At the r2SCAN level, cubic Ba-Sr compound BaSr [Pm-3m, cubic] shows a bulk modulus of 10 GPa. At the PBEsol level, tetragonal Ta-Cu compound TaCu2 [I4/mmm, tetragonal] shows a bulk modulus of 184 GPa. According to HSE06, tetragonal Ir-Cu compound Ir3Cu [P4/mmm, tetragonal] has a bulk modulus of 296 GPa. At the PBEsol level, trigonal NaIrSe2 (sodium iridium selenide) [P-3m1, trigonal] shows a bulk modulus of 64 GPa.